Simulation summary

At the DFT-LDA level, Pd5Al2Si (Pbam) shows a ΔH_f of -0.83 eV/atom. According to r²SCAN+D4, Ge2Te3 (C2/m, monoclinic) has a net magnetization of 0.00 μ_B/atom.